Calculated properties

| Crystal | System | Method | Remark | Thermochemical threshold energy at 0 K [eV] |
|---|---|---|---|---|
| electron ionization of gaseous FeCl2(CO)4 with neutral loss of FeCl2(CO)3 to leave CO⁺ and 2 free electrons | - | B2GP-PLYP-D3(BJ)//ωB97X-D3(BJ) | not checked against measurements; a ground state's spin is unsure | 14.84 |
| gas-phase dissociative ionization e⁻ + SiCl2(OEt) → SiCl2 + OEt⁺ (rearranged) + 2 e⁻ | - | r2SCAN-D4//ωB97X-D3(BJ) | not checked against measurements | 9.55 |
| the gas-phase ion-pair formation e⁻ + ScH(OMe)2 → ScH(OMe)⁺ + OCH3⁻ + e⁻ | - | ωB97M-V//ωB97X-D3(BJ) | not checked against measurements | 9.60 |
| formation of the WF3(OH)⁺/F⁻ ion pair in electron collisions with free WF4(OH) molecules | - | r2SCAN-D4//ωB97X-D3(BJ) | not checked against measurements | 9.80 |
| process MoH2Cl4(g) + e⁻ → MoHCl4⁺(g, rearranged) + H(g) + 2e⁻ | - | CCSD(T)//ωB97X-D3(BJ) | not checked against measurements; some of this molecule's thresholds have a large triples correction; the neutral has a lower form | 9.81 |
| gas-phase DEA reaction BCl2 + e⁻ → BCl⁻ + Cl | - | ωB97M-V//ωB97X-D3(BJ) | not checked against measurements | 3.51 |
| formation of the SbCl2(OH2)⁺/Cl⁻ ion pair in electron collisions with free SbCl3(OH2) molecules | - | B2GP-PLYP-D3(BJ)//ωB97X-D3(BJ) | not checked against measurements | 7.00 |
| dissociative electron ionisation of an isolated RuH2(CO)3 molecule into RuH(CO)3⁺, atomic hydrogen and 2 outgoing electrons | - | PBE0-D3(BJ)//ωB97X-D3(BJ) | not checked against measurements | 10.15 |
| gas-phase ion-pair process e⁻ + LaBr2(NH2) → LaBr2⁺ + NH2⁻ + e⁻ | - | ωB97M-V//ωB97X-D3(BJ) | not checked against measurements | 9.57 |
| gas-phase ion-pair formation e⁻ + Sb(NMe2) → Sb⁻ + NMe2⁺ + e⁻ | - | r2SCAN-D4//ωB97X-D3(BJ) | not checked against measurements; a ground state's spin is unsure; the ion is taken intact, though it has a lower isomer | 9.31 |
| formation of the LaClBr⁺/Cl⁻ ion pair in electron collisions with free LaCl2Br molecules | - | CCSD(T)//ωB97X-D3(BJ) | not checked against measurements | 7.71 |
| gas-phase ion-pair formation e⁻ + CoH(chd) → CoH⁻ + chd⁺ + e⁻ | chd: 1,3-cyclohexadiene | B2GP-PLYP-D3(BJ)//ωB97X-D3(BJ) | not checked against measurements; spin-contaminated; a ground state's spin is unsure | 9.13 |
| gas-phase dissociative ionization e⁻ + LaCp3 → LaCp2 + Cp⁺ + 2 e⁻ | - | r2SCAN-D4//ωB97X-D3(BJ) | not checked against measurements | 12.16 |
| electron-impact dissociative attachment of MoH2F3 gas forming MoHF3 and H⁻ | - | PBE0-D3(BJ)//ωB97X-D3(BJ) | not checked against measurements | 1.09 |
| the gas-phase dissociative electron attachment e⁻ + MoOCl2 → MoOCl⁻ + Cl | - | ωB97M-V//ωB97X-D3(BJ) | not checked against measurements; a ground state's spin is unsure | 2.88 |
| electron-impact dissociative attachment of AlFI gas forming AlF and I⁻ | - | CCSD(T)//ωB97X-D3(BJ) | not checked against measurements | -1.57 |
| Ag atom loss on electron ionization of gas-phase Ag(O2CH) (giving rearranged O2CH⁺ + 2e⁻) | - | PBE0-D3(BJ)//ωB97X-D3(BJ) | not checked against measurements | 10.52 |
| gas-phase DEA reaction MoBr(CO) + e⁻ → Mo(CO)⁻ + Br | - | ωB97M-V//ωB97X-D3(BJ) | not checked against measurements; a ground state's spin is unsure; spin-contaminated | 3.36 |
| the gas-phase dissociative ionization e⁻ + GeCl3(OiPr) → GeCl3⁺ + OiPr + 2 e⁻ | - | ωB97M-V//ωB97X-D3(BJ) | not checked against measurements | 12.17 |
| gas-phase dissociative attachment (e + AlH2(OH) → OH⁻ + AlH2) | - | r2SCAN-D4//ωB97X-D3(BJ) | not checked against measurements | 3.73 |
| gas-phase dissociative electron attachment e⁻ + SiH2(NHtBu) → SiH2⁻ + NHtBu | - | r2SCAN-D4//ωB97X-D3(BJ) | not checked against measurements | 2.00 |
| formation of the InH⁺/F⁻ ion pair in electron collisions with free InHF molecules | - | B2GP-PLYP-D3(BJ)//ωB97X-D3(BJ) | not checked against measurements | 8.14 |
| gas-phase dissociative ionization e⁻ + AlH2(SMe) → AlH(SMe) + H⁺ + 2 e⁻ | - | ωB97M-V//ωB97X-D3(BJ) | not checked against measurements | 17.08 |
| gas-phase dissociative ionization e⁻ + CF3CHFCF3 → i-C3F7⁺ + H + 2 e⁻ | parent molecule: 1,1,1,2,3,3,3-heptafluoropropane | PBE0-D3(BJ)//ωB97X-D3(BJ) | - | 14.18 |